Simulation summary

Formula & Space group & Method & Maximum absolute site-projected moment within Fe spheres [Bohr magnetons] \\
\hline
Na3Tl3FeBr8 & C2/m & DFT-HSE06 & 3.67 \\